DFT results

We ran DFT-PBEsol on a wurtzite SiGe(10-10) slab (film thickness: 16.9 Å, termination: H) and found that its distance between the film's outermost nuclei other than H is 14.61 Å and its shortest distance between two atoms other than H is 2.391 Å.

We ran DFT-PBEsol on the (10-11) surface of hexagonal diamond Si [P63/mmc] (10.3 Å film, hydrogen-capped) and found that its distance between the film's outermost nuclei other than H is 9.372 Å and its shortest distance between two atoms other than H is 2.315 Å.

When a Ge-I(111) slab (film thickness: 16.4 Å, termination: H) is calculated with DFT-PBEsol, the distance between the film's outermost nuclei other than H is 13.81 Å and the shortest distance between two atoms other than H is 2.445 Å.